Simulation summary

amorphous InGaZnO_x (In/Ga/Zn molar ratio 4/1/1), Zn atom (bonded to 4 O; 2.82 Å from the defect) at an O vacancy (charge +2; the missing O was bonded to 3 In and 1 Ga; nearest metals Ga at 2.1 Å, In at 2.5 Å, In at 2.5 Å, In at 2.6 Å and Zn at 2.8 Å) by r2SCAN (remark: not checked against measurements; a learned potential made the glass; without the cell's charged background, about 0.2 eV higher per unit of positive charge; with the core hole its sign may differ) -> initial-state Zn 1s binding energy relative to the average for zinc in the defect-free film 0.01 eV, Zn 1s binding energy shift in the initial-state approximation, relative to the same atom without the defect 0.12 eV